First-principles data

At the r2SCAN+U level, NpF4 (neptunium(IV) fluoride) [#15] shows a first-neighbor distance r(Np–F) of 2.22 angstrom.

According to DFT-r2SCAN, La2AuGa [P4/mmm] has a mean atoms-in-molecules (AIM) charge on La of 1.35 e, a mean atoms-in-molecules (AIM) charge on Au of -1.42 e and a mean atoms-in-molecules (AIM) charge on Ga of -1.28 e.

According to DFT-r2SCAN, La3ZnGa2 [P4/mmm] has a wavelength of the dip in R(λ) of 630 nm and a reflectance R(λ_dip) of 56 %.

According to r2SCAN+rVV10 shifted to the HSE06 gap, K2NiSb2 [#63] has a long-wavelength limit of the optical refractive index n∞ of 3.08, an electronic contribution to the dielectric constant of 9.51, a real part of the complex refractive index at 589 nm of 3.31, a long-wavelength birefringence of 0.678, a double refraction for 589 nm light of 2.050 and an energy at which direct absorption first reaches 1 per micrometre of 1.58 eV.